First-principles data

crystal  method  remark  result
Zn0.6Si0.4O1.4/GaN  r²SCAN with hybrid band edges  a learned potential made the glass  valence band offset (barrier for holes from the semiconductor into the insulator) 1.221 eV
crystalline TiVN2 on amorphous Al2O3 with 7 O/nm² between them  r2SCAN meta-GGA  a learned potential made the glass  work function of the separated electrode 6.224 eV